| crystal | space group | system | method | remark | result |
|---|---|---|---|---|---|
| amorphous SiO2 surface with 4.1 OH groups per nm² | - | band of the Si-O stretch of OH bonded to Si (the lower in wavenumber of 2 such; one mode per cell) at the reacting site before the step O-SiHCl2* + H2O → O-SiHCl(OH)* + HCl (earlier: SiHCl3 binds at O-H and loses Cl as HCl), 1.5 nm² supercell | PBEsol | such values missed their lab check in r2SCAN+rVV10; one small patch, and a learned potential made the glass | harmonic vibrational wavenumber ν̃ 919 cm-1 |
| wurtzite AlN | P63mc | Zr substitutional on Al paired with a H interstitial, charge 0, Cs symmetry, local vibrational mode: the 2nd highest of 3 | PBEsol at r2SCAN's lattice | - | ω_harm 1414 cm-1 |
| Ge(111), with one H on each top Ge atom | - | band of the Ge-H stretch of GeH bonded to three Ge (4 modes per cell) at the reacting site after the step Ge-H* + MoO2Cl2 → Ge-MoO2Cl* + HCl, 1.2 nm² cell | PBEsol | the product may have lower forms | intensity-weighted average harmonic wavenumber 2007 cm-1 |
| H-terminated Si(100)-(2×1) (one H per dimer atom) | - | band of the rock of CH2 bonded to C and N (mixed with the rock of CH3 bonded to C; 6 modes per cell) at the reacting site after the step Si-H* + Hf(NEt2)4 → Si-Hf(NEt2)3* + HNEt2, 1.2 nm² supercell | rev-vdW-DF2 | the product may have lower forms | intensity-weighted average harmonic wavenumber 770 cm-1 |
| pristine Ru(0001) slab | - | band of the Si-F stretch of F bonded to Si (mixed with the Si-F stretch of F bonded to Ru and Si; the lower in wavenumber of 2 such; one mode per cell) at the reacting site before the step F* + SiF3* → SiF4 (earlier: SiF4 dissociates at its bond to F), 1.0 nm² supercell | rev-vdW-DF2 | such values missed their lab check in r2SCAN+rVV10 | harmonic vibrational wavenumber ν̃ 741 cm-1 |
| β-Si3N4(0001) with NH2 and NH coverages of 6.0 and 6.0 nm⁻² | - | band of the bend of NH bonded to Ru and Si (mixed with the bend of CH bonded to two C and Ru; the higher in wavenumber of 2 such; one mode per cell) at the reacting site after the step N-H* + Ru(EtCp)(dmpd) → N-Ru(EtCp)* + Hdmpd (dmpd = 2,4-dimethylpentadienyl), 1.5 nm² supercell | r2SCAN+rVV10 | such values missed their lab check in r2SCAN+rVV10; the product may have lower forms | harmonic vibrational wavenumber ν̃ 1029 cm-1 |
| sapphire (Al2O3) | - | Mg substitutional on Al paired with a N substitutional on O, charge +3, C1 symmetry, local vibrational mode: the 2nd highest of 2, an asymmetric O-N-O stretch | RPBE at r2SCAN's lattice | its lab check passed, but had no case like this | ω_harm 939 cm-1 |
| HfO2(-111) (monoclinic, hydroxylated, terminal OH 2.3/nm², bridging OH 2.3/nm²) | - | band of the bend of OH bonded to two Hf (the highest in wavenumber of 5 such; one mode per cell) at the reacting site before the step O-H* + RuCp2 → O-Ru(C5H5)* + CpH, 1.3 nm² supercell | PBEsol | such values missed their lab check in r2SCAN+rVV10 | harmonic vibrational wavenumber ν̃ 1146 cm-1 |
| 4H-SiC | - | B substitutional on C paired with a Cl substitutional on C, 4H polytype, charge -1, C1 symmetry, local vibrational mode: the only one, mainly a stretch of Si-B | RPBE at r2SCAN's lattice | may lie within the host's longitudinal optical band | ω_harm 967 cm-1 |
| wurtzite GaN | P63mc | P substitutional on N paired with interstitial N, charge -1, C1 symmetry, local vibrational mode: the 3rd highest of 3 found about its light atoms, shared by the defect's P and N, in a phonon gap | HSE06 at r2SCAN's lattice | its lab check passed, but had no case like this | ω_harm 377 cm-1 |
| bare Mo(110) | - | band of the antisymmetric deformation of CH3 bonded to Ga and Mo (the lower in wavenumber of 2 such; one mode per cell) at the reacting site after the step GaMe3 → GaMe2* + Me*, 1.1 nm² cell | rev-vdW-DF2 | such values missed their lab check in r2SCAN+rVV10; the product may have lower forms | harmonic vibrational wavenumber ν̃ 1319 cm-1 |
| HfZrO4 | Pc | Ga on Hf's site next to Si on Hf's site, polar orthorhombic phase, Hf and Zr in alternate (001) planes, charge -1, C1 symmetry, local vibrational mode: the 2nd highest of 3, mainly a stretch of O-Si | HSE06 at r2SCAN's lattice | its lab check passed, but had no case like this | ω_harm 890 cm-1 |